Computed values

## near-interface C dangling bond (C_3 back-bonds) at SiO2/diamond(111), 0.7 Å into the diamond from interface 1, total charge 0, reaction: C• + H2 → C-H + H
LC-ωPBE results
remark: one path at one site in one model; not checked against measurements
forward activation energy: 0.62 eV
back-reaction barrier, Eb,rev: 0.72 eV
energy of reaction (final minus initial state): -0.10 eV

## N vacancy near the interface of SiO2 on the polar faces of GaN, 5.9 Å into the GaN from interface 2, the N face, (000-1), of GaN against SiO2, total charge +1, reaction: the N vacancy + H2 → 2 H on its cations
HSE06 results
remark: one path at one site in one model; the H2 is bound to the site; not checked against measurements
forward activation energy: 0.12 eV
back-reaction barrier, Eb,rev: 1.88 eV
energy of reaction (final minus initial state): -1.76 eV